Simulation summary

| Formula | Space group | Case | Method | Remark | Defect–defect interaction energy (negative if attractive) [eV] |
|---|---|---|---|---|---|
| Ta4Cr7Mo | Cmm2 | close pair | SCAN+rVV10 | doubtful: it includes the strain energy of another functional's geometry | -0.030 |
| Au8CdCu5Zn2 | Cm | far pair | SOGGA11 | doubtful: it includes the strain energy of another functional's geometry | -0.154 |
| Ti4Nb4Mo7Pb | Cmmm | middle pair | r2SCAN+SOC | doubtful: it includes the strain energy of another functional's geometry | 0.064 |
| Mn3Al8CdSi | Cm | middle pair | r²SCAN | doubtful: the cells may be in different spin or electronic states, so their differences needn't come from the stated change | -1.409 |
| Ni5SbGe2S8 | I-4m2 | far pair | r2SCAN+SOC | doubtful: it includes the strain energy of another functional's geometry | -0.162 |
| In7NiSe8 | P3m1 | close pair | r2SCAN+rVV10 | doubtful: the reference from which the result counts may be unsound | -0.211 |
| K3Ag3Os3I2Cl16 | P1 | middle pair | MACE-MPA-0 (machine-learned potential) | - | -0.014 |
| Pd8Al7Ir | P1 | middle pair | HSE | doubtful: it includes the strain energy of another functional's geometry | -0.504 |
| Cu4Zn2Sn2CSe7 | P1 | close pair | HSE | doubtful: it includes the strain energy of another functional's geometry | -0.164 |
| Ca5LaAg4Ga2 | I4mm | far pair | HISS | doubtful: it includes the strain energy of another functional's geometry | -0.418 |
| Ga9TeSe5S3 | P3 | far pair | r2SCAN+D3(BJ) | doubtful: the reference from which the result counts may be unsound | -0.024 |
| MnHg7S8 | Fmm2 | close pair | MACE-MPA-0+D3(BJ) (machine-learned potential) | - | 0.055 |
| TiCo7Al8 | I4/mmm | close pair | BEEF-vdW | doubtful: it includes the strain energy of another functional's geometry | -0.295 |
| Li3Ta3O8N | P1 | far pair | PET-OMat-S (machine-learned potential) | - | 0.471 |
| Au8Cu7Mo | Fmmm | close pair | EAM (force field) | - | -0.096 |
| Ge7SbSSe6Te | P1 | far pair | PET-OMAD-S (machine-learned potential) | doubtful: it includes the strain energy of another functional's geometry | 0.198 |